First-principles data

According to r2SCAN meta-GGA, tetragonal Sn<sub>4</sub>Cu<sub>2</sub>TiZr [P4mm] has a PDOS(E<sub>F</sub>) of zirconium 4d orbitals per eV per atom of Zr of 1.10, a PDOS(E<sub>F</sub>) of titanium 3d orbitals per eV per atom of Ti of 1.66, a PDOS(E<sub>F</sub>) of copper 3d orbitals per eV per atom of Cu of 0.12, a PDOS(E<sub>F</sub>) of tin 5s orbitals per eV per atom of Sn of 0.036 and a PDOS(E<sub>F</sub>) of tin 5p orbitals per eV per atom of Sn of 0.27.
At the r2SCAN meta-GGA level, V2CoNi [P4/mmm] shows a PDOS(E<sub>F</sub>) of vanadium 3d orbitals per eV per atom of V of 1.14, a PDOS(E<sub>F</sub>) of cobalt 3d orbitals per eV per atom of Co of 0.42 and a PDOS(E<sub>F</sub>) of nickel 3d orbitals per eV per atom of Ni of 0.45.
At the r2SCAN meta-GGA level, orthorhombic Al<sub>5</sub>Cu<sub>3</sub>Sc<sub>2</sub> [Cmc2<sub>1</sub>] shows a PDOS(E<sub>F</sub>) of scandium 3d orbitals per eV per atom of Sc of 0.77, a PDOS(E<sub>F</sub>) of copper 3d orbitals per eV per atom of Cu of 0.066 and a PDOS(E<sub>F</sub>) of aluminum 3p orbitals per eV per atom of Al of 0.27.
At the r2SCAN meta-GGA level, tetragonal Sn<sub>4</sub>ZnMg<sub>3</sub>Sr<sub>2</sub> [P-4m2] shows a PDOS(E<sub>F</sub>) of strontium 4d orbitals per eV per atom of Sr of 0.11, a PDOS(E<sub>F</sub>) of zinc 3d orbitals per eV per atom of Zn of 0.007, a PDOS(E<sub>F</sub>) of tin 5s orbitals per eV per atom of Sn of 0.027 and a PDOS(E<sub>F</sub>) of tin 5p orbitals per eV per atom of Sn of 0.33.
According to r2SCAN meta-GGA, Ta3Rh4In [Pmma] has a PDOS(E<sub>F</sub>) of tantalum 5d orbitals per eV per atom of Ta of 0.92, a PDOS(E<sub>F</sub>) of rhodium 4d orbitals per eV per atom of Rh of 0.39, a PDOS(E<sub>F</sub>) of indium 5s orbitals per eV per atom of In of 0.015 and a PDOS(E<sub>F</sub>) of indium 5p orbitals per eV per atom of In of 0.20.
According to r2SCAN meta-GGA, monoclinic AlGa<sub>3</sub>In [C2/m] has a PDOS(E<sub>F</sub>) of indium 5s orbitals per eV per atom of In of 0.097, a PDOS(E<sub>F</sub>) of indium 5p orbitals per eV per atom of In of 0.28, a PDOS(E<sub>F</sub>) of gallium 4s orbitals per eV per atom of Ga of 0.085, a PDOS(E<sub>F</sub>) of gallium 4p orbitals per eV per atom of Ga of 0.27 and a PDOS(E<sub>F</sub>) of aluminum 3p orbitals per eV per atom of Al of 0.21.
At the r2SCAN meta-GGA level, orthorhombic CuPtRhTi [Pmmm] shows a PDOS(E<sub>F</sub>) of titanium 3d orbitals per eV per atom of Ti of 0.36, a PDOS(E<sub>F</sub>) of rhodium 4d orbitals per eV per atom of Rh of 0.094, a PDOS(E<sub>F</sub>) of platinum 5d orbitals per eV per atom of Pt of 0.063 and a PDOS(E<sub>F</sub>) of copper 3d orbitals per eV per atom of Cu of 0.048.
According to r2SCAN meta-GGA, Ba2Mg6AgAl [R-3m] has a PDOS(E<sub>F</sub>) of barium 5d orbitals per eV per atom of Ba of 0.86, a PDOS(E<sub>F</sub>) of silver 4d orbitals per eV per atom of Ag of 0.025 and a PDOS(E<sub>F</sub>) of aluminum 3p orbitals per eV per atom of Al of 0.38.
According to r2SCAN+rVV10, tetragonal La<sub>4</sub>Ca<sub>2</sub>As<sub>3</sub>N<sub>2</sub> [I4/mmm] has a PDOS(E<sub>F</sub>) of calcium 3d orbitals per eV per atom of Ca of 0.034, a PDOS(E<sub>F</sub>) of lanthanum 5d orbitals per eV per atom of La of 0.51, a PDOS(E<sub>F</sub>) of lanthanum 4f orbitals per eV per atom of La of 0.045, a PDOS(E<sub>F</sub>) of arsenic 4s orbitals per eV per atom of As of 0.001, a PDOS(E<sub>F</sub>) of arsenic 4p orbitals per eV per atom of As of 0.088 and a PDOS(E<sub>F</sub>) of nitrogen 2p orbitals per eV per atom of N of 0.023.
At the r2SCAN meta-GGA level, VPd8In2 [C2/m] shows a PDOS(E<sub>F</sub>) of vanadium 3d orbitals per eV per atom of V of 1.39, a PDOS(E<sub>F</sub>) of palladium 4d orbitals per eV per atom of Pd of 0.30, a PDOS(E<sub>F</sub>) of indium 5s orbitals per eV per atom of In of 0.075 and a PDOS(E<sub>F</sub>) of indium 5p orbitals per eV per atom of In of 0.29.
According to r2SCAN meta-GGA, cubic CuIrRhSi [F-43m] has a PDOS(E<sub>F</sub>) of rhodium 4d orbitals per eV per atom of Rh of 0.41, a PDOS(E<sub>F</sub>) of iridium 5d orbitals per eV per atom of Ir of 0.41, a PDOS(E<sub>F</sub>) of copper 3d orbitals per eV per atom of Cu of 0.17 and a PDOS(E<sub>F</sub>) of silicon 3p orbitals per eV per atom of Si of 0.091.
At the r2SCAN meta-GGA level, orthorhombic Sn<sub>2</sub>Pd<sub>9</sub>Ba<sub>3</sub> [Immm] shows a PDOS(E<sub>F</sub>) of barium 5d orbitals per eV per atom of Ba of 0.23, a PDOS(E<sub>F</sub>) of palladium 4d orbitals per eV per atom of Pd of 0.22, a PDOS(E<sub>F</sub>) of tin 5s orbitals per eV per atom of Sn of 0.098 and a PDOS(E<sub>F</sub>) of tin 5p orbitals per eV per atom of Sn of 0.35.
At the r2SCAN meta-GGA level, hexagonal RuCoTa [P6<sub>3</sub>/mmc] shows a PDOS(E<sub>F</sub>) of tantalum 5d orbitals per eV per atom of Ta of 0.40, a PDOS(E<sub>F</sub>) of cobalt 3d orbitals per eV per atom of Co of 0.62 and a PDOS(E<sub>F</sub>) of ruthenium 4d orbitals per eV per atom of Ru of 0.43.
According to r2SCAN meta-GGA, tetragonal Rh<sub>5</sub>Sc<sub>2</sub>GeSi<sub>2</sub> [P4/mbm] has a PDOS(E<sub>F</sub>) of scandium 3d orbitals per eV per atom of Sc of 0.46, a PDOS(E<sub>F</sub>) of rhodium 4d orbitals per eV per atom of Rh of 0.35, a PDOS(E<sub>F</sub>) of germanium 4s orbitals per eV per atom of Ge of 0.058, a PDOS(E<sub>F</sub>) of germanium 4p orbitals per eV per atom of Ge of 0.23 and a PDOS(E<sub>F</sub>) of silicon 3p orbitals per eV per atom of Si of 0.14.
At the r2SCAN meta-GGA level, tetragonal AgMg<sub>5</sub>Sc<sub>4</sub> [P4/mmm] shows a PDOS(E<sub>F</sub>) of scandium 3d orbitals per eV per atom of Sc of 1.41 and a PDOS(E<sub>F</sub>) of silver 4d orbitals per eV per atom of Ag of 0.021.
According to r2SCAN meta-GGA, tetragonal InY<sub>2</sub>LaC [P4/mmm] has a PDOS(E<sub>F</sub>) of lanthanum 5d orbitals per eV per atom of La of 0.18, a PDOS(E<sub>F</sub>) of lanthanum 4f orbitals per eV per atom of La of 0.018, a PDOS(E<sub>F</sub>) of yttrium 4d orbitals per eV per atom of Y of 0.23, a PDOS(E<sub>F</sub>) of indium 5s orbitals per eV per atom of In of 0.002, a PDOS(E<sub>F</sub>) of indium 5p orbitals per eV per atom of In of 0.20 and a PDOS(E<sub>F</sub>) of carbon 2p orbitals per eV per atom of C of 0.13.
According to r2SCAN meta-GGA, Ag2CoSn3Se8 [R-3m] has a PDOS(E<sub>F</sub>) of silver 4d orbitals per eV per atom of Ag of 0.036, a PDOS(E<sub>F</sub>) of cobalt 3d orbitals per eV per atom of Co of 0.85, a PDOS(E<sub>F</sub>) of tin 5s orbitals per eV per atom of Sn of 0.039, a PDOS(E<sub>F</sub>) of tin 5p orbitals per eV per atom of Sn of 0.017 and a PDOS(E<sub>F</sub>) of selenium 4p orbitals per eV per atom of Se of 0.20.
At the r2SCAN+U level, tetragonal Cu<sub>8</sub>O<sub>7</sub> [I-4m2] shows a PDOS(E<sub>F</sub>) of copper 3d orbitals per eV per atom of Cu of 0.13 and a PDOS(E<sub>F</sub>) of oxygen 2p orbitals per eV per atom of O of 0.098.
According to r2SCAN meta-GGA, Sr2Pd2In3 [C2/m] has a PDOS(E<sub>F</sub>) of strontium 4d orbitals per eV per atom of Sr of 0.40, a PDOS(E<sub>F</sub>) of palladium 4d orbitals per eV per atom of Pd of 0.19, a PDOS(E<sub>F</sub>) of indium 5s orbitals per eV per atom of In of 0.046 and a PDOS(E<sub>F</sub>) of indium 5p orbitals per eV per atom of In of 0.52.
According to r2SCAN meta-GGA, tetragonal BiPdTi [I4/mmm] has a PDOS(E<sub>F</sub>) of titanium 3d orbitals per eV per atom of Ti of 0.92, a PDOS(E<sub>F</sub>) of palladium 4d orbitals per eV per atom of Pd of 0.29, a PDOS(E<sub>F</sub>) of bismuth 6s orbitals per eV per atom of Bi of 0.031 and a PDOS(E<sub>F</sub>) of bismuth 6p orbitals per eV per atom of Bi of 0.44.
At the r2SCAN meta-GGA level, orthorhombic Nb<sub>5</sub>As<sub>3</sub> [Pnma] shows a PDOS(E<sub>F</sub>) of niobium 4d orbitals per eV per atom of Nb of 0.74, a PDOS(E<sub>F</sub>) of arsenic 4s orbitals per eV per atom of As of 0.013 and a PDOS(E<sub>F</sub>) of arsenic 4p orbitals per eV per atom of As of 0.085.
At the r2SCAN meta-GGA level, Ca2Pd3AuSi4 [P-4m2] shows a PDOS(E<sub>F</sub>) of calcium 3d orbitals per eV per atom of Ca of 0.39, a PDOS(E<sub>F</sub>) of palladium 4d orbitals per eV per atom of Pd of 0.34, a PDOS(E<sub>F</sub>) of gold 5d orbitals per eV per atom of Au of 0.14 and a PDOS(E<sub>F</sub>) of silicon 3p orbitals per eV per atom of Si of 0.47.
At the r2SCAN meta-GGA level, orthorhombic InRuSc [Cmcm] shows a PDOS(E<sub>F</sub>) of scandium 3d orbitals per eV per atom of Sc of 0.24, a PDOS(E<sub>F</sub>) of ruthenium 4d orbitals per eV per atom of Ru of 0.18, a PDOS(E<sub>F</sub>) of indium 5s orbitals per eV per atom of In of 0.033 and a PDOS(E<sub>F</sub>) of indium 5p orbitals per eV per atom of In of 0.10.
According to r2SCAN meta-GGA, Ca3GaO [Pm-3m] has a PDOS(E<sub>F</sub>) of calcium 3d orbitals per eV per atom of Ca of 0.24, a PDOS(E<sub>F</sub>) of gallium 4s orbitals per eV per atom of Ga of 0.007, a PDOS(E<sub>F</sub>) of gallium 4p orbitals per eV per atom of Ga of 0.74 and a PDOS(E<sub>F</sub>) of oxygen 2p orbitals per eV per atom of O of 0.006.